First-principles data

[r2SCAN+rVV10] YAsO3 (P21/m, No. 11): volume = 12 Å³/atom
[DFT (r2SCAN)] Mg5RhPb (P4/mmm): volume = 21 Å³/atom